- ordered Si₀.₅Ge₀.₅O₂ (space group Cmmm, orthorhombic), (100) surface, 9.2 Å thick layer: optB88-vdW IP 7.95 eV
- lithium hexafluorohafnate (space group P-31m, trigonal), (10-10) surface, 8.6 Å thick layer: r2SCAN IP 9.28 eV
- zinc monoselenide, thin film exposing the (110) face, approximately 10 Å thick, with S on the outermost Se sites: HSE06@PBE IP 6.43 eV
- α-MoO3 (space group Pnma), sheet, 2 layers: PBE0@PBE IP 9.96 eV; vs experiment: MoO3 (Pnma): ionisation energy = 9.5 eV
- CsInO2 (space group P63/mmc), (11-20) surface, 6.8 Å film: PBEsol IP 4.20 eV
- alpha-divanadium pentoxide, (010) surface, 17.3 Å thick layer: r2SCAN IP 6.92 eV
- Li₄AlTaO₆ (space group Amm2, orthorhombic), (010) surface, 5.2 Å thick layer: LDA IP 5.48 eV
- Sn2ZrPtS4Se4, neutral Sn vacancy in a sheet, 36-atom cell: PBE IP 5.90 eV
- InAlN2 (space group Pna21), (010) surface, 16.6 Å film: PBE+D3 IP 5.61 eV
- TiSnO₄ (space group I-4m2, tetragonal), (100) surface, 7.6 Å thick layer: r2SCAN IP 7.37 eV
- rock-salt aluminium nitride, (001) surface, 10.1 Å thick layer: PBE+D4 IP 4.89 eV; vs experiment: AlN (P63mc): ionisation energy = 9.5 eV (air-exposed epitaxial film, unchanged after sputter and anneal, synchrotron ARUPS)
- SrCa₃Cd₄Br₁₆, ultrathin sheet: HSE06 IP 8.28 eV
- ditantalum pentoxide (space group Pmmn, orthorhombic), (010) surface, 6.6 Å thick layer: PBE0@PBE IP 7.24 eV
- Cd₃SeTe₂ (space group Imm2, orthorhombic), (010) surface, 20.6 Å thick layer: r2SCAN+D4 IP 5.62 eV
- Sb₂SeTe₂ (space group Pm, monoclinic), ultrathin sheet, 2-layer slab: LDA (remark: doubtful) IP 5.28 eV
- chalcopyrite cadmium tin diarsenide, (110) surface, 6.5 Å thick layer: r2SCAN IP 5.20 eV
- Hf₄TiSnS₁₂ (space group P-1, triclinic), ultrathin sheet, 1L nanosheet: HSE06 IP 6.97 eV
- TiSTe, neutral Ti vacancy in a sheet, under +3% of biaxial strain in its plane, 36-atom cell: AM05 (remark: doubtful) IP 5.35 eV
- CsNaF2 (space group R-3m), (11-20) surface, 9.5 Å film: HSEsol IP 6.91 eV
- ordered Cd₀.₅Zn₀.₅S (space group R3m, rhombohedral), (11-20) surface, 4.0 Å thick layer: WC IP 6.02 eV
- Al2PSb (space group R3m), (11-20) surface, 8.3 Å film: PBE IP 5.12 eV
- 2H-tungsten(IV) telluride, ultrathin sheet, 3-layer slab: vdW-DF2 IP 4.92 eV
- SiGe (space group Pmm2), (010) surface, 5.9 Å film, hydrogen-capped: rVV10 IP 4.87 eV
- InAl2Se2S, sheet: HSE06@PBE (remark: doubtful) IP 6.21 eV